Compound, Space group, System, Theory, Formation energy [eV]
Ba3 Nb16 O23, Cmmm, "neutral Nb monovacancy, 4h site at (0.33, 0, 0.5), Nb-rich conditions", r²SCAN, 2.1
Ba3 O7 Sn2, I4/mmm, "neutral Sn monovacancy, Sn-rich conditions", r²SCAN, 10.0
Br12 Co1 Sc7, R-3, "neutral Sc monovacancy, Wyck. 3b, frac. coords. 0 0 0.5, Sc-rich environment", r2SCAN+rVV10, 1.6
Cu2Sb-type MnAlGe, P4/nmm, "neutral Al vacancy, Al-rich", r²SCAN, 1.4
C14H20N2NaO2P, Cc, "neutral O monovacancy, Wyckoff position 4a at (0.49, 0.06, 0.48), O-rich limit", r2SCAN+rVV10, 2.6
Sc7BCl12, R3, "neutral Cl vacancy, site 9b at 0.05 0.18 0.85, Cl-rich", r²SCAN, 4.4
Ge1 O6 Te2, P21/c, "neutral Te monovacancy, Te-rich conditions", r²SCAN, 6.0
chalcopyrite InGaSb2, -, "neutral Ga monovacancy, Ga-rich conditions", r2SCAN+rVV10, 2.1
Zn3Sb4O6F6, I-43m, "neutral Zn vacancy, Zn-rich", r²SCAN, 4.5
Nb8 O14 Sr1, Pbam, "neutral O monovacancy, 4h site at (0.23, 0.68, 0.5), O-rich conditions", r²SCAN, 5.1
β-Ti6Sn5, -, "neutral Sn monovacancy, Wyckoff position 2a at (0, 0, 0), Sn-rich limit", r²SCAN, 0.4
Br1 N1 U1, P4/nmm, "neutral Br monovacancy, Br-rich conditions", r2SCAN+rVV10, 3.5
As3 Ni5 Sr1, Cmcm, "neutral Ni monovacancy, Wyckoff site 8f, x = 0, y = 0.19, z = 0.57, Ni-rich chemical potential", r²SCAN, 0.4
D019 Fe3Ge, P63/mmc, "neutral Ge monovacancy, Ge-rich conditions", r²SCAN, 2.1
B2 C1 Nd1 Rh2, I4/mmm, "neutral Rh monovacancy, Rh-rich conditions", r²SCAN, 1.8
Nb4 O5, P42/nmc, "neutral Nb monovacancy, Nb-rich conditions", r²SCAN, 4.2